ordered Sn0.375Si0.625 (space group #215), Sn_Si^{0} (next to 1 Si and 3 Sn), 32-atom cell, Sn-rich growth conditions by PET-OMat-S (machine-learned potential) -> E_f 0.36 eV
ε-hafnium(II) hydride (space group #139), H_i^{0}, 48-atom cell, H-rich growth conditions by optB86b-vdW (remark: doubtful: it includes the strain energy of another functional's geometry) -> E_f 0.55 eV
Mg4PbP2As2 (space group P4/mmm), neutral Mg-on-Pb antisite, 36-atom cell, from the pure elements by DFT-PBEsol -> E_f -0.40 eV
Pb2SnS3 (space group #164), Va_Sn^{0}, supercell size: 24 atoms, reference: pure elements by SevenNet-0 (machine-learned potential) -> E_f 1.00 eV
YSi2TaO8 (space group I-4m2), neutral O vacancy (site 1 of 2), 36-atom cell, from the pure elements by MACE-MPA-0+D3(BJ) (machine-learned potential) -> E_f 5.92 eV
orthorhombic palladium monosilicide, Va_Si^{0}, 32-atom cell, Si-rich growth conditions by DFT-PBE (remark: doubtful: it includes the strain energy of another functional's geometry) -> E_f 0.73 eV
rutile germanium(IV) oxide, Va_Ge^{0}, 24-atom cell, Ge-rich growth conditions by TPSS (remark: doubtful: it includes the strain energy of another functional's geometry) -> E_f 11.61 eV
TiSiC2 (space group #160), Ti_i^{0}, supercell size: 28 atoms, reference: pure elements by DFT-PBE -> E_f 1.52 eV
Zn3SSe2 (space group #156), Va_Zn^{0} (next to 1 S and 3 Se), supercell size: 24 atoms, reference: pure elements by DFT-PBE -> E_f 3.22 eV
Nb2InC MAX phase (space group P63/mmc), neutral Nb-on-In antisite, 32-atom cell, from the pure elements by MACE-MPA-0 (machine-learned potential) -> E_f 0.59 eV
beta-trigermanium tetranitride (space group #176), Va_Ge^{0}, 28-atom cell, Ge-rich growth conditions by PET-OMat-S (machine-learned potential) -> E_f 8.86 eV
ScAl (space group #166), Sc_Al^{0}, +4.5% biaxial (111) strain, 32-atom supercell, Sc-rich conditions by DFT-PBEsol -> E_f -0.23 eV
In5AlAs6 (space group #1), In_As^{0} (site 5 of 6), supercell size: 24 atoms, reference: pure elements by DFT-PBEsol (remark: doubtful: it includes the strain energy of another functional's geometry) -> E_f 1.93 eV
tantalum(IV) carbide (TaC) (space group #186), Va_Ta^{0} (site 2 of 2), 32-atom cell, Ta-rich growth conditions by revTPSS (remark: doubtful: it includes the strain energy of another functional's geometry) -> E_f 4.04 eV
WMoS2Te2 (space group P3m1), neutral W-on-Mo antisite, 24-atom cell, from the pure elements by PBE+D3(BJ) -> E_f 0.40 eV
matlockite (PbFCl) (space group #129), H_i^{0}, supercell size: 24 atoms, reference: pure elements by DFT-r2SCAN (remark: doubtful: it includes the strain energy of another functional's geometry) -> E_f 3.02 eV
La2FeAlO6 (space group #148), Fe_La^{0}, supercell size: 40 atoms, reference: pure elements by DFT-PBEsol (remark: not the ground state; doubtful: it includes the strain energy of another functional's geometry) -> E_f 10.18 eV
chromic fluoride (CrF3) (space group #167), Va_F^{0}, 32-atom cell, F-rich growth conditions by DFT-PBE -> E_f 4.48 eV
MgInAlO4 (space group #160), Va_Mg^{0}, supercell size: 28 atoms, reference: pure elements by DFT-PBEsol -> E_f 9.12 eV
HfZrTi2O8 (space group P2), neutral Hf-on-Ti antisite (site 1 of 2), 36-atom cell, from the pure elements by DFT-r2SCAN (remark: doubtful: it includes the strain energy of another functional's geometry) -> E_f -1.40 eV
Ga3AsSb2 (space group #8), Sb_As^{0}, supercell size: 30 atoms, reference: pure elements by WC (remark: doubtful: it includes the strain energy of another functional's geometry) -> E_f 0.18 eV
TaMoN2 (space group #164), Va_Mo^{0}, supercell size: 36 atoms, reference: pure elements by PET-OMat-S (machine-learned potential) -> E_f 1.08 eV
Bi2SbTe3 (space group #156), Va_Sb^{0} (site 2 of 2), supercell size: 36 atoms, reference: pure elements by PET-OMat-S+D3(BJ) (machine-learned potential) -> E_f 0.91 eV
ordered Al0.75Ga0.25N (space group #221), Ga_Al^{0}, supercell size: 32 atoms, reference: pure elements by MACE-MPA-0 (machine-learned potential) -> E_f 2.54 eV
theta-aluminum(III) oxide, Va_Al^{0} (6-fold site), 30-atom cell, Al-rich growth conditions by revPBE (remark: doubtful: it includes the strain energy of another functional's geometry) -> E_f 11.80 eV
MnCr2O4 (space group I41md), neutral Cr-on-Mn antisite, 28-atom cell, from the pure elements by DFT (LDA) (remark: doubtful: it includes the strain energy of another functional's geometry) -> E_f 0.54 eV
RuCuAl4 (space group R-3m), neutral Ru vacancy, 24-atom cell, from the pure elements by DFT (LDA) (remark: doubtful: it includes the strain energy of another functional's geometry) -> E_f 1.52 eV
Sc5N4P (space group #166), Va_Sc^{0} (site 2 of 3), supercell size: 30 atoms, reference: pure elements by DFT-r2SCAN -> E_f 6.38 eV
TaAsO5 (space group #129), Ta_i^{0}, supercell size: 28 atoms, reference: pure elements by DFT-r2SCAN (remark: doubtful: it includes the strain energy of another functional's geometry) -> E_f 0.00 eV
IrRh2Al3 (space group Cmmm), neutral Rh-on-Al antisite (next to 2 Ir and 6 Rh), 24-atom cell, from the pure elements by DFT (LDA) -> E_f 2.91 eV
GeSi2 (space group #164), Si_Ge^{0}, Si-rich limit, 24-atom supercell under +1% (0001) biaxial strain ({111} of the parent cubic lattice) by PET-MAD-S 1.6 (machine-learned potential) -> E_f 0.02 eV
W2Se3Te (space group P-3m1), neutral Te interstitial, 36-atom cell, from the pure elements by DFT-PBE (remark: doubtful: it includes the strain energy of another functional's geometry) -> E_f 2.65 eV